Calculated properties

| formula | symmetry | case | theory | remark | result |
|---|---|---|---|---|---|
| orthorhombic YNi3Zn2 | Cmmm | Hf_Y, 1 of 6 replaced | r2SCAN+SOC | - | DOS near EF (about ±0.4 eV) 0.602 states/eV per atom |
| tetragonal BaLaMn2S5 | P4/mmm | I_S (site 2 of 2), 1 of 20 replaced | HSE | not the ground state; doubtful | DOS near EF (about ±0.4 eV) 0.088 states/eV per atom |
| Ta5Ni4P4 | P-1 | neutral Ni vacancy, 26-atom cell | GGA-PBEsol | - | DOS near EF (about ±0.4 eV) 0.397 states/eV per atom |
| cubic Y6Pt13Ga4 | Im-3m | Ir_Pt (6-fold site), 1 of 26 replaced | SCAN+rVV10 | - | DOS near EF (about ±0.4 eV) 0.294 states/eV per atom |
| TaNbRu4Rh2 | Pmm2 | neutral Ru vacancy (site 1 of 4), 32-atom cell | MS-B86bl | - | DOS near EF (about ±0.4 eV) 0.935 states/eV per atom |
| monoclinic V7PbAl4C4 | Cm | distant pair | DFT-LDA | - | DOS near EF (about ±0.4 eV) 0.625 states/eV per atom |
| Mg8In3 | C2/m | - | HSE | - | DOS near EF (about ±0.4 eV) 0.338 states/eV per atom |
| tetragonal CuTi4InSe8 | I-4m2 | neutral V_Se (next to 1 Cu and 3 Ti), 28-atom supercell | r²SCAN | - | DOS near EF (about ±0.4 eV) 0.334 states/eV per atom; spin polarization near EF 81.63 %; total spin magnetic moment of the cell 7.911 Bohr magnetons; highest spin magnetic moment among all atomic sites 0.926 Bohr magnetons |
| triclinic Sc3Si5 | P1 | neutral V_Si (6-fold site), 32-atom supercell | r²SCAN | - | DOS near EF (about ±0.4 eV) 0.348 states/eV per atom |
| tetragonal BaMn2PAs | I4mm | - | r2SCAN+rVV10 | doubtful: it relaxed to a cell whose proportions differ from the given one's by over 8% | DOS near EF (about ±0.4 eV) 0.604 states/eV per atom; spin polarization near EF -21.87 %; highest spin magnetic moment among all atomic sites 3.925 Bohr magnetons |
| PtSeTe | C2/m | - | HSE | - | DOS near EF (about ±0.4 eV) 0.257 states/eV per atom |
| orthorhombic La2Pt3InGa4 | C222 | Pb_Ga (site 1 of 3), 1 of 12 replaced | rev-vdW-DF2 | - | DOS near EF (about ±0.4 eV) 0.521 states/eV per atom |
| trigonal TiPdTe4 | P-3m1 | neutral Ti_Pd, 24-atom supercell | rev-vdW-DF2 | - | DOS near EF (about ±0.4 eV) 0.607 states/eV per atom |
| monoclinic CrAl5 | C2/c | - | MS-B86bl | - | DOS near EF (about ±0.4 eV) 0.364 states/eV per atom |
| tetragonal VPd9Sn2 | P4/mmm | Si_Sn, 1 of 4 replaced | DFT-LDA | - | DOS near EF (about ±0.4 eV) 0.600 states/eV per atom; spin polarization near EF 40.74 %; highest spin magnetic moment among all atomic sites 1.101 Bohr magnetons |
| monoclinic Cd4SnSe5 | C2/m | Zn_Cd (site 1 of 2), 1 of 12 replaced | r2SCAN+rVV10 | - | DOS near EF (about ±0.4 eV) 0.098 states/eV per atom |